Calculated properties

We ran r2SCAN ΔSCF on r2SCAN+rVV10 geometries on a surface Al atom (bonded to 5 O, and to N of the adsorbate; 1.9 Å below the adsorbate-free surface's top heavy atom) beside intact adsorbed NH3 on amorphous Al2O3 with 7.2 OH per nm² (coverage 0.90 per nm²) (remark: one small patch, and a learned potential made the glass; the surface is metastable, as it has a lower form) and found that its core-level Al 2p3/2 binding-energy shift (relative to the substrate's own line) is 0.65 eV, its initial-state part of the Al 2p3/2 shift (relative to the substrate's own line) is 0.47 eV and its final-state (screening) part of the Al 2p3/2 shift (relative to the substrate's own line) is 0.18 eV.

We ran r2SCAN ΔSCF on r2SCAN+rVV10 geometries on a surface Al atom (bonded to 6 Ni and 4 Al, and to Cl of the adsorbate; 0.1 Å above the adsorbate-free surface's top heavy atom; one of 2 alike) beside intact adsorbed BCl3 on NiAl(110) (clean surface) (coverage 1.08 per nm²) (remark: its lab check passed, but had no case like this) and found that its core-level Al 2p3/2 binding-energy shift (relative to the substrate's own line) is 0.48 eV, its initial-state part of the Al 2p3/2 shift (relative to the substrate's own line) is 0.60 eV and its final-state (screening) part of the Al 2p3/2 shift (relative to the substrate's own line) is -0.12 eV.

When an Al atom (in C2H6Al; bonded to 2 C, and to 2 N of the surface) of reacted AlMe3 (split into C2H6Al (on Al and N) and CH3 (on Al)) on AlN(10-10) (clean surface) (coverage 1.08 per nm²) is calculated with PBEsol ΔSCF on r2SCAN+rVV10 geometries (remark: its lab check passed, but had no case like this; other products may be lower), the core-level Al 2p3/2 binding-energy shift (relative to the substrate's own line) is 0.98 eV.

We ran PBEsol ΔSCF on r2SCAN+rVV10 geometries on a surface Al atom (bonded to 6 Ru and 3 Al, and to S of the adsorbate; level with the adsorbate-free surface's top heavy atom) beside reacted COS (split into CO (on Ru) and S (on Al and Ru)) on RuAl(110) (clean surface) (coverage 1.00 per nm²) (remark: its lab check passed, but had no case like this; other products may be lower) and found that its core-level Al 2p3/2 binding-energy shift (relative to the substrate's own line) is 0.68 eV.